First-principles data

Q: What does GGA-PBEsol give for a (100)-oriented Co2ZrSi2 surface [No. 139] (d_slab = 5.6 Å)?
A: The average nearest-neighbour interatomic distance is 2.322 Å, the geometric slab thickness excluding atomic radii is 3.982 Å and the minimum atomic pair distance r_min is 2.171 Å.

Q: What does GGA-PBE give for a (110)-oriented La2CuSi surface [No. 123] (d_slab = 7.7 Å)?
A: The average nearest-neighbour interatomic distance is 3.058 Å, the geometric slab thickness excluding atomic radii is 5.616 Å and the minimum atomic pair distance r_min is 2.977 Å.

Q: What does PBE+D3(BJ) give for a nanosheet of NiPS3 [No. 12] (number of layers: 1) (remark: not the ground state)?
A: The average nearest-neighbour interatomic distance is 2.129 Å, the height difference Δz between the highest and lowest atoms is 3.050 Å and the a is 5.773 Å.

Q: What does r²SCAN give for a (11-20)-oriented NaBeAs surface [No. 194] (d_slab = 9.6 Å)?
A: The average nearest-neighbour interatomic distance is 2.387 Å, the geometric slab thickness excluding atomic radii is 7.969 Å and the minimum atomic pair distance r_min is 2.046 Å.

Task: estimate the GGA-PBE result for a (11-20)-oriented In2Ga2AlAs5 surface [No. 160] (d_slab = 4.2 Å).
Answer: average nearest-neighbour interatomic distance 2.474 Å, geometric slab thickness excluding atomic radii 2.860 Å and minimum atomic pair distance r_min 2.422 Å

Q: What does DFT-LDA give for a (110)-oriented rock-salt CaO surface [No. 225] (d_slab = 13.3 Å)?
A: The average nearest-neighbour interatomic distance is 2.279 Å, the geometric slab thickness excluding atomic radii is 11.49 Å and the minimum atomic pair distance r_min is 2.226 Å.

Task: estimate the r²SCAN result for a (010)-oriented Ge2Sb2Te5 surface [No. 8] (d_slab = 12.0 Å).
Answer: average nearest-neighbour interatomic distance 2.776 Å, geometric slab thickness excluding atomic radii 9.683 Å and minimum atomic pair distance r_min 2.715 Å

Task: estimate the rev-vdW-DF2 result for a sheet of GeSb2S2Te2 [R3m] (1 layer).
Answer: average nearest-neighbour interatomic distance 2.829 Å, height difference Δz between the highest and lowest atoms 10.19 Å and a 4.063 Å